r²SCAN gives a Ga atom (bonded to 5 O; 3.71 Å from the defect) at an O vacancy (charge 0; the missing O was bonded to 2 In, 1 Ga and 1 Zn; nearest metals In at 1.8 Å, In at 1.9 Å, Ga at 2.2 Å, Zn at 2.5 Å and Ga at 3.6 Å) in amorphous 1:3:2 indium-gallium-zinc oxide (remark: not checked against measurements; a learned potential made the glass; with the core hole its sign may differ) a Ga 1s XPS binding energy shift (initial-state approximation) referenced to the mean of all Ga sites in the defect-free film of 0.44 eV and a Ga 1s binding energy shift in the initial-state approximation, relative to the same atom without the defect of 0.10 eV.
r²SCAN predicts that a Ga atom (bonded to 4 O; 3.33 Å from the defect) at interstitial H (charge +1; as a hydroxyl; nearest metals Zn at 2.4 Å, Zn at 2.5 Å, In at 2.6 Å, In at 2.8 Å and Ga at 3.3 Å) in amorphous InGaZnO4 (cooled at 3 K/ps) (remark: not checked against measurements; a learned potential made the glass; without the cell's charged background, about 0.2 eV higher per unit of positive charge; with the core hole its sign may differ) has a Ga 1s XPS binding energy shift (initial-state approximation) referenced to the mean of all Ga sites in the defect-free film of 0.18 eV and a Ga 1s binding energy shift in the initial-state approximation, relative to the same atom without the defect of 0.02 eV.